Simulation summary

KNa$_2$NpF$_6$ [R3] was studied in DFT (r2SCAN), where its site moments (Np) equals 3.41 μB.
TlIn2UBr8 [P2/m, #10] was studied in r2SCAN+rVV10, where its site moments (In) equals -0.03 μB and its site moments (U) equals 1.99 μB.
Sr2CrN3 [Cmcm] was studied in DFT (r2SCAN), where its site moments (Cr) equals 0.28 μB.
YbCu2Mo3O12 [P21/m] was studied in r2SCAN+U, where its site moments (Yb) equals 0.74 μB and its site moments (Cu) equals 0.49 μB.
Within DFT (r2SCAN), AcHg$_2$F$_8$ [I422] is found to have a site moments (Hg) of 0.17 μB and a site moments (F) of 0.08 μB.
Within DFT (r2SCAN), TlCu$_2$MnS$_4$ [I$\bar{4}$2m] is found to have a site moments (Cu) of -0.15 μB, a site moments (Mn) of 3.92 μB and a site moments (S) of -0.04 μB.
FePt$_2$Cu [Pmmm] was studied in DFT (r2SCAN), where its site moments (Fe) equals 3.42 μB, its site moments (Pt) equals 0.33 μB and its site moments (Cu) equals 0.06 μB.
Within DFT (r2SCAN), VMn$_2$B$_4$ [Immm] is found to have a site moments (Mn) of 2.28 μB.
Within r2SCAN+rVV10, Rb4Ce3HfSe8 [R-3m] is found to have a site moments (Ce) of 1.07 μB and a site moments (Hf) of 0.19 μB.
KAg$_2$IrF$_8$ [P2/m] was studied in DFT (r2SCAN), where its site moments (Ag) equals 0.26 μB and its site moments (Ir) equals 0.57 μB.
Within r2SCAN+U+rVV10, RbCoRhCl$_6$ [C2] is found to have a site moments (Co) of 2.67 μB.
Within DFT (r2SCAN), Fe$_4$RhAu [F$\bar{4}$3m] is found to have a site moments (Fe) of 2.88 μB, a site moments (Rh) of 0.80 μB and a site moments (Au) of 0.11 μB.
Within r2SCAN+U, La$_8$CuMn$_7$O$_{24}$ [Pm$\bar{3}$m] is found to have a site moments (Cu) of -0.61 μB.
Within r2SCAN+U, KTl2UI6 [R3, #146] is found to have a site moments (U) of 2.87 μB.
Fe2AlSi [P4/mmm] was studied in DFT (r2SCAN), where its site moments (Fe) equals 0.22 μB.
Within DFT (r2SCAN), La$_5$Ge$_2$Si [I4/mcm] is found to have a site moments (Si) of -0.04 μB.